{"compound": "a single Ru adatom on Cu(111) with Au in a quarter of its top layer", "method": "RPBE", "remark": "the same calculation in r2SCAN+rVV10 missed its lab check on metal adatoms; the added element's arrangement is assumed", "adsorption energy relative to the free atom (negative = bound) [eV]": -2.701}